ZrCpCl3_ads + AlH₃_ads → ZrCpCl2_ads + AlH₃Cl_ads on Al-terminated D0_23-ZrAl₃(110) | rev-vdW-DF2 (remark: this method missed its lab check; the saddle is mainly another motion than the bond's breaking; further bonds break past the saddle) | Ea relative to separately adsorbed reactants 0.51 eV
reaction of adsorbed CH₃CH₂OH with adsorbed F to give adsorbed CH₃CH₂O and adsorbed HF on Rh(111) pre-covered with 9.9 F atoms per nm², A = 1.01 nm² | optB88-vdW//rev-vdW-DF2 (remark: the same calculation in rev-vdW-DF2 missed its lab check on clean surfaces' barriers) | Ea relative to separately adsorbed reactants 0.67 eV
the reaction MoCl4* + H* → MoCl3* + HCl* on Mo/Si-terminated tetragonal MoSi2(110) | optB88-vdW//rev-vdW-DF2 (remark: the same calculation in rev-vdW-DF2 missed its lab check; the path's real top is probably higher; only an estimate, as no saddle converged) | Ea relative to separately adsorbed reactants 1.82 eV
reaction CH₂CHCH₂* + O* → CH₂CHCH* + OH* on the Ir(100) surface | rev-vdW-DF2 (remark: this method missed its lab check) | Ea relative to separately adsorbed reactants 0.89 eV
reaction MoH2Cp2* + H* → MoHCp2* + H2* on Mo(110) | rev-vdW-DF2 (remark: this method missed its lab check; an adsorbate's ring lies on the surface, and has nearly left its metal; the barrier may be far too high, as the path may not begin at the reactant's lowest pose; probably too high; only an estimate, as no saddle converged) | Ea relative to separately adsorbed reactants 2.99 eV
Al(CH₃)* + H* → Al* + CH₄* on the Al-terminated Ni₂Al₃(101̄1) surface | r²SCAN+rVV10//rev-vdW-DF2 (remark: the same calculation in rev-vdW-DF2 missed its lab check) | Ea relative to separately adsorbed reactants 1.92 eV